Computed values

r²SCAN gives intermetallic Nb₃Ru₂CuSn₃ in #44 a crystallographic density Dx of 8.58 g/cm3, a ΔE vs. competing phases of 34 meV per atom and an energy of cohesion of 5.29 eV/atom. r2SCAN+rVV10 gives the scandium tantalum fluoride ScTaF₈ in #221 a crystallographic density Dx of 5.69 g/cm3, a ΔE vs. competing phases of 165 meV per atom and an energy of cohesion of 5.60 eV/atom. VASP (PBEsol with hybrid band edges) gives a crystal of CuGaO₂ with zinc doping of 10^20.7 per cm³, thermally annealed at 400 °C following 1100 °C growth at anion share 1 and copper share 0.5 under hydrogen at 10^−2 bar (remark: hydrogen from H2 or its compound with the anion, whichever gives it the lower chemical potential) an acceptor ionization energy of 0.452 eV. rev-vdW-DF2 gives the potassium hafnium iodide K₂HfI₆ in #147 a computed band-gap energy of 2.20 eV. PBE predicts that the (211) surface of Ac2Ru in I4/mcm (remark: perhaps lowered by a distortion) has a surface energy of 0.34 J m-2. HSE06+D3 predicts that the indium gallium sulfide InGaS₃ in #164 has an E_form of -0.74 eV/atom. HSE06 predicts that magnesium dibromide in #164 has a computed band-gap energy of 5.58 eV. As measured, it has a band gap of 8.2 eV. r²SCAN gives SbO(PO₄) in #15 a crystallographic density Dx of 4.43 g/cm3 and an energy of cohesion of 4.78 eV/atom.